DFT results

Calculations on neutral Sn on the Hf site (Sn_Hf) (site 2 of 3) in C3Hf5Sn2 (P-1) (pure-element reservoirs, 30-atom supercell) with PBEsol yield a ΔEf of 4.4 eV. Calculations on the (1 0 0) surface plane of α-Na2O4U (thickness t = 8.5 Å) with PBEsol+U+D3(BJ) yield an E_vac − E_CBM of 3.5 eV. Calculations on the (0 1 0) surface plane of PdPtSi (Amm2) (thickness t = 14.9 Å) with r2SCAN yield an average nearest-neighbor distance of 2.406 Å and a minimum interatomic distance of 2.279 Å. Calculations on the (110) surface of RbNa2Bi (Fm-3m) (16.9 Å film) with r2SCAN yield an E_vac − E_VBM of 2.7 eV. Calculations on LiScPdSn (F-43m) with LDA yield a directional harmonic mean hole mass ⟨1/mh*⟩⁻¹ of 0.354 m₀. Calculations on the (1 1 0) surface plane of H6Rb3Rh (Fm-3m) (thickness t = 9.1 Å) with r2SCAN yield an E_vac − E_CBM of 1.5 eV. Calculations on the (11-20) surface plane of Ge2Mo (P6222) (thickness t = 8.8 Å) with AM05 yield a workfunction of 4.1 eV. With rSCAN, we obtain for BiSbSeTe2 (R3m) a directional harmonic mean hole mass ⟨1/mh*⟩⁻¹ of 0.152 m₀. Calculations on Al2Pd5 (C2/c) with r2SCAN yield a ΔHf of -0.7 eV/atom. With rMS-RPBEl, we obtain for CHf2N2Nb (I4mm) (remark: doubtful: it includes the strain energy of another functional's geometry) a ΔHf of -1.2 eV/atom. With MACE-MPA-0 (machine-learned potential), we obtain for a neutral interstitial O atom (O_i) in Au4SbSr (F-43m) (pure-element reservoirs, 24-atom supercell) a ΔEf of -1.3 eV. With PBEsol, we obtain for a substitutional S impurity at the As site (S_As) (site 1 of 2) in AsCaSe3 (P1) (1 in every 6 substituted) (remark: doubtful: the moment doesn't fit the electron count, so bands are partly filled on this k-mesh) a total magnetic moment per cell of 0.663 Bohr magnetons and a largest atomic spin magnetic moment of 0.143 Bohr magnetons. With r2SCAN, we obtain for a substitutional Pt impurity at the Rh site (Pt_Rh) (site 2 of 3) in As3InRh4Sr2 (C222) (1 in every 12 substituted) a lattice constant a of 6.040 Å, a length of lattice vector b of 6.085 Å, a cell length c of 10.56 Å, a ⟨d⟩ from the doped site to its 4 NNs of 2.579 Å and a relative change in mean atomic volume of 0.578 %. Calculations on the (1 1 0) surface plane of Co2Rb2RhS4 (Fmmm) (thickness t = 4.9 Å) with HISS yield a largest atomic spin magnetic moment of 2.030 Bohr magnetons. Calculations on Ni substituting for Co in ThCr2Si2-type LaCo2Si2 (I4/mmm) (1 in 10) with PBEsol yield a substitutional energy of 0.1 eV. With r2SCAN, we obtain for a neutral V vacancy in TaNb4VC3 (P1) (36-atom cell) an average outward displacement of the defect's nearest neighbors of 0.087 Å and a displacement d_max of the most displaced host atom of 0.105 Å. Calculations on a substitutional Sc impurity at the Zn site (Sc_Zn) (site 2 of 3) in 6H-SZn (P63mc) (1 in every 18 substituted) with PBEsol (remark: doubtful: the moment doesn't fit the electron count, so bands are partly filled on this k-mesh) yield a total magnetic moment per cell of 0.875 Bohr magnetons and a largest atomic spin magnetic moment of 0.501 Bohr magnetons. Calculations on the (101) surface of Sr3Co2O4Cl2 (I4/mmm) (7.6 Å film) with PBEsol+DMFT yield a largest persistent d-electron local moment in the paramagnet of 2.872 Bohr magnetons and a highest instantaneous on-site magnetic moment of the d electrons of 2.904 Bohr magnetons. With SG4, we obtain for AlPt5Sn (P4/mmm) a near-Fermi-level density of states (DOS, window half-width ≈ 0.4 eV) of 0.512 states/eV per atom. Calculations on a neutral Ge vacancy (site 3 of 3) in Si6CGe5 (P1) (36-atom cell, from the pure elements) with r2SCAN yield a ΔEf of 2.6 eV. Calculations on Al2Ga3N2P3 (I-4m2) with r2SCAN+D3(BJ) yield a volume of 16 Å^3/atom. Calculations on a neutral Sr vacancy (site 2 of 2) in Sr3ScTa2O9 (P-3m1) (30-atom cell) with r2SCAN yield an average outward displacement of the defect's nearest neighbors of 0.059 Å and a displacement d_max of the most displaced host atom of 0.127 Å. With PBEsol, we obtain for a neutral Zn monovacancy (V_Zn) in Co2ZnZr3 (P4/mmm) (pure-element reservoirs, 24-atom supercell) a ΔEf of 1.5 eV. Calculations on neutral Hg on the Te site (Hg_Te) in Hg4S2SeTe (Pmm2) (pure-element reservoirs, 32-atom supercell) with HSE06 (remark: doubtful: it includes the strain energy of another functional's geometry) yield a ΔEf of 1.3 eV.